## ScGaN2 [Cm]
HISS results
lowest optical phonon frequency at Γ (imaginary shown as negative): 145.4 cm⁻¹

## LiCdPTe<sub>4</sub> [I-4]
r²SCAN results
lowest optical phonon frequency at Γ (imaginary shown as negative): 27.54 cm⁻¹
mean high-frequency relative permittivity: 6.978
polarization-averaged long-wavelength refractive index: 2.642

## 211 MAX phase Ta<sub>2</sub>AlC, -3% (11-20) biaxial strain, out-of-plane dimension fixed
r²SCAN results
lowest optical phonon frequency at Γ (imaginary shown as negative): 73.56 cm⁻¹

## Ca<sub>4</sub>Co [Pm-3m]
HISS results
lowest optical phonon frequency at Γ (imaginary shown as negative): 78.24 cm⁻¹

## LuHOSe [P21/m]
GGA-PBEsol results
lowest optical phonon frequency at Γ (imaginary shown as negative): 69.89 cm⁻¹
mean high-frequency relative permittivity: 5.817
polarization-averaged long-wavelength refractive index: 2.412

## Rb<sub>2</sub>CsKAg<sub>4</sub>S<sub>4</sub> [C2/m]
HISS results
lowest optical phonon frequency at Γ (imaginary shown as negative): 45.40 cm⁻¹

## Cs<sub>2</sub>PbI<sub>4</sub> [C2/m]
r²SCAN results
lowest optical phonon frequency at Γ (imaginary shown as negative): 32.33 cm⁻¹

## Cs2RbGaF6 [Fm-3m]
GGA-PBEsol results
lowest optical phonon frequency at Γ (imaginary shown as negative): 16.06 cm⁻¹
mean high-frequency relative permittivity: 2.337
polarization-averaged long-wavelength refractive index: 1.529
n<sub>e</sub> − n<sub>o</sub>: 0.000